First-principles data

When ordered Ge0.375Si0.625 [Cmm2] (-0.8% uniaxial deformation along [010]) is calculated with DFT-PBEsol, the lowest optical phonon frequency at Γ (imaginary shown as negative) is 82.68 cm-1.